Simulation summary

The band of the antisymmetric Mo-O stretch of O bonded to In and Mo (one mode per cell) at the reacting site after the step MoO2Cl2 → MoO2Cl* + Cl* on bare InP(110) (lateral cell size 1.5 nm²) was studied in DFT-PBEsol (remark: the product may have lower forms), where its wave number (harmonic) equals 863 cm^-1.
Within HSE06 at r2SCAN's lattice, As substituting for Si paired with N at an interstitial site (As_Si–N_i) in 4H-SiC [P63mc, #186] (4H polytype, charge +1, C1 symmetry, local vibrational mode: the 3rd highest of 4) (remark: may lie within the host's longitudinal optical band) is found to have a wave number within the harmonic approximation of 1016 cm^-1.
B substituting for Ga paired with Mn substituting for Ga (BGa–MnGa) in wurtzite GaN (charge +1, C1 symmetry, local vibrational mode: the 3rd highest of 10) was studied in DFT (r2SCAN) (remark: may lie within the host's longitudinal optical band), where its wave number within the harmonic approximation equals 755 cm^-1 and its harmonic LVM frequency for ¹⁰B instead of ¹¹B at the defect B site equals 769 cm^-1.
Within rev-vdW-DF2, the band of the bend of OH bonded to La and Si (the 3rd highest in wavenumber of 3 such; one mode per cell) at the reacting site after the step La-O-H* + HfCl4 → La-O-HfCl3* + HCl (earlier: LaCp3 binds at O-H and loses Cp as CpH, then H2O replaces the grafted group's Cp with OH, releasing CpH (twice)) on OH-terminated α-cristobalite SiO2(101) with 4.9 single Si-OH groups per nm² (lateral cell size 1.6 nm²) (remark: such values missed their lab check in r2SCAN+rVV10; the product may have lower forms) is found to have a wave number (harmonic) of 764 cm^-1.
Cl substituting for Se paired with P substituting for Se (ClSe–PSe) in 2H-WSe2 (2H polytype, at the measured lattice, charge 0, C3v symmetry, local vibrational mode: the highest of 2) was studied in DFT-PBEsol, where its wave number within the harmonic approximation equals 377 cm^-1.
Within rev-vdW-DF2, the band of the antisymmetric deformation of CH3 bonded to two Rh (the higher in wavenumber of 2 such; one mode per cell) at the reacting site before the step Me* + H* → CH4 (earlier: CH4 dissociates at a bond to H) on pristine Rh(111) (lateral cell size 1.0 nm²) (remark: such values missed their lab check in r2SCAN+rVV10) is found to have a wave number (harmonic) of 1395 cm^-1.
Within rev-vdW-DF2, the band of the symmetric Si-O stretch of O bonded to C and Si (mixed with the skeletal bend at CH bonded to two C; the lower in wavenumber of 2 such; one mode per cell) at the reacting site after the step Si-H* + SiPh(OMe)3 → Si-SiPh(OMe)2* + MeOH on H-terminated Si(100)-(2×1) (one H per dimer atom) (lateral cell size 1.2 nm²) (remark: the product may have lower forms) is found to have a wave number (harmonic) of 666 cm^-1.
The band of the umbrella of CH3 bonded to three Ru (one mode per cell) at the reacting site before the step Me* → CH2* + H* (earlier: Me is adsorbed alone) on pristine Ru(0001) (lateral cell size 1.0 nm²) was studied in rev-vdW-DF2 (remark: such values missed their lab check in r2SCAN+rVV10), where its wave number (harmonic) equals 1165 cm^-1.
Within DFT (r2SCAN), substitutional As paired with substitutional Si (AsGe–SiGe) in diamond-cubic Ge [Fd-3m, #227] (at the measured lattice, charge +1, C3v symmetry, local vibrational mode: the 2nd highest of 2, mainly a stretch of As-Si) is found to have a wave number within the harmonic approximation of 352 cm^-1, a harmonic frequency calculated in the 64-atom host supercell with one k-point of 349 cm^-1 and an ω_harm (defect ²⁸Si → ³⁰Si) of 343 cm^-1.
Within r2SCAN+rVV10, the band of the bend of CH bonded to two C and Ru (the 4th highest in wavenumber of 5 such; 2 modes per cell) at the reacting site after the step O-H* + RuCp2 → O-Ru(C5H5)* + CpH on hydroxylated α-Al2O3(0001), with 15.3 bridging OH per nm² (1.4 nm² cell) (remark: such values missed their lab check in r2SCAN+rVV10; the product may have lower forms) is found to have a harmonic freq. (intensity-weighted avg.) of 874 cm^-1.
Al on Zn's site next to a vacancy of Zn in zinc-blende ZnS [F-43m] (charge -1, Cs symmetry, local vibrational mode: the highest of 5 found about its light atoms, mainly a stretch of S-Al) was studied in HSE06 at r2SCAN's lattice (remark: the defect has a further local mode, which wasn't calculated), where its harmonic frequency calculated in the 64-atom host supercell with one k-point equals 485 cm^-1.
Within rev-vdW-DF2, the band of the umbrella of CH3 bonded to C (one mode per cell) at the reacting site before the step O-H* + O-ZnEt* → (O)2Zn* + C2H6 (earlier: ZnEt2 binds at O-H and loses Et as C2H6) on OH-terminated amorphous InGaZnO4 (6.9 OH nm⁻²) (lateral cell size 1.2 nm²) (remark: such values missed their lab check in r2SCAN+rVV10; one small patch, and a learned potential made the glass) is found to have a wave number (harmonic) of 1357 cm^-1.
Within r2SCAN+rVV10, the band of the Mo-O stretch of O bonded to Hf and Mo (one mode per cell) at the reacting site after the step O-H* + MoO2Cl2 → O-MoO2Cl* + HCl on hydroxyl-covered monoclinic HfO2(001) with 7.6 bridged OH groups per nm² (lateral cell size 1.1 nm²) (remark: such values missed their lab check in r2SCAN+rVV10; the product may have lower forms) is found to have a wave number (harmonic) of 877 cm^-1 and an ω_harm (D in place of H) of 875 cm^-1.
Within DFT (r2SCAN), Hf substituting for Zr paired with Si substituting for Zr (HfZr–SiZr) in baddeleyite (ZrO2) (charge -1, C1 symmetry, local vibrational mode: the highest of 2, mainly a stretch of O-Si) (remark: its lab check passed, but had no case like this) is found to have a wave number within the harmonic approximation of 869 cm^-1, an ω_harm (defect ²⁸Si → ³⁰Si) of 864 cm^-1 and an ω_harm (¹⁶O→¹⁸O, one O at 1.66 Å from defect Si) of 837 cm^-1.
The band of the rock of CH3 bonded to N (mixed with the rock of CH3 bonded to C; the lower in wavenumber of 2 such; 6 modes per cell) at the reacting site after the step Si-H* + Hf(NEtMe)4 → Si-Hf(NEtMe)3* + HNEtMe on Si0.5Ge0.5(100)-(2×1), with one H on each dimer atom (1.2 nm² cell) was studied in rev-vdW-DF2 (remark: one random arrangement of the alloy; the product may have lower forms), where its harmonic freq. (intensity-weighted avg.) equals 1077 cm^-1.
Within r2SCAN+rVV10, the band of the rock of NH2 bonded to Si (3 modes per cell) at the reacting site before the step N-H* + RuCp2 → N-Ru(C5H5)* + CpH on β-Si3N4(0001) with 6.0 NH2 and 6.0 NH per nm² (1.5 nm² cell) (remark: such values missed their lab check in r2SCAN+rVV10) is found to have a harmonic freq. (intensity-weighted avg.) of 875 cm^-1 and an ω_harm (D in place of H) of 697 cm^-1.
Al substituting for Y paired with Hf substituting for Y (AlY–HfY) in bixbyite Y2O3 (charge +1, C1 symmetry, local vibrational mode: the highest of 2 found about its light atoms, mainly a stretch of O-Al) was studied in HSE06 at r2SCAN's lattice (remark: its lab check passed, but had no case like this; the structure may be metastable in r2SCAN), where its wave number within the harmonic approximation equals 674 cm^-1.
Si substituting for Hf paired with Si substituting for Hf (SiHf–SiHf) in ordered Hf0.5Zr0.5O2 [Pc, #7] (polar orthorhombic phase, Hf and Zr in alternate (001) planes, charge 0, C1 symmetry, local vibrational mode: the 3rd highest of 3 found about its light atoms, mostly of atoms other than the defect's Si and Si) was studied in RPBE at r2SCAN's lattice (remark: its lab check passed, but had no case like this; may lie within the host's longitudinal optical band), where its harmonic frequency calculated in the 96-atom host supercell with one k-point equals 789 cm^-1.
Within DFT (r2SCAN), Cl on S's site next to interstitial H in 2H-MoS2 [P63/mmc] (2H polytype, at the measured lattice, charge -1, Cs symmetry, local vibrational mode: the highest of 4, mainly a stretch of Mo-H) is found to have a wave number within the harmonic approximation of 1340 cm^-1, a harmonic frequency calculated in the 72-atom host supercell with one k-point of 1312 cm^-1 and a harmonic LVM frequency ω after D-for-H substitution at the defect of 955 cm^-1.
A vacancy of Ge next to interstitial H in alpha-quartz GeO2 [P3121] (charge -1, C1 symmetry, local vibrational mode: the 4th highest of 5, in a phonon gap) was studied in DFT (r2SCAN) (remark: its lab check passed, but had no case like this), where its wave number within the harmonic approximation equals 660 cm^-1, its harmonic vibrational frequency with ¹⁸O substituted for ¹⁶O at the defect O atom equals 639 cm^-1 and its ω_harm (¹⁶O → ¹⁸O at an O 1.47 Å from the defect O) equals 653 cm^-1.
Within r2SCAN+rVV10, a gain peak (mostly the C-H stretch of CH2 bonded to three Mo) in the infrared difference spectrum (after less before, reacting groups only, field normal to the surface, 20 cm-1 line width) of the step Me* → CH2* + H* (earlier: Me is adsorbed alone) on pristine Mo(110) (lateral cell size 1.1 nm²) (remark: such values missed their lab check in r2SCAN+rVV10; the product may have lower forms) is found to have a wave number (harmonic) of 3035 cm^-1.
The band of the bend of CH bonded to two C and W (the lower in wavenumber of 2 such; 2 modes per cell) at the reacting site after the step RuCp2 → Ru(C5H5)* + C5H5* on pristine W(110) (lateral cell size 1.1 nm²) was studied in rev-vdW-DF2 (remark: such values missed their lab check in r2SCAN+rVV10; the product may have lower forms), where its harmonic freq. (intensity-weighted avg.) equals 690 cm^-1.
The N self-interstitial paired with the N self-interstitial (N_i–N_i) in wurtzite AlN [P63mc, #186] (charge 0, C1 symmetry, local vibrational mode: the 2nd highest of 3, mainly a stretch of N-N) was studied in DFT (r2SCAN), where its wave number within the harmonic approximation equals 1197 cm^-1, its harmonic frequency with ¹⁵N substituted for ¹⁴N at both N atoms of the defect equals 1173 cm^-1 and its vibrational frequency in the harmonic approximation with an N at 1.39 Å from the defect's N labeled as ¹⁵N rather than ¹⁴N equals 1184 cm^-1.
Within RPBE at r2SCAN's lattice, N substituting for O paired with P substituting for Si (NO–PSi) in zircon-type ZrSiO4 (charge -2, Cs symmetry, local vibrational mode: the 3rd highest of 3, in a phonon gap) (remark: its lab check passed, but had no case like this) is found to have a wave number within the harmonic approximation of 746 cm^-1.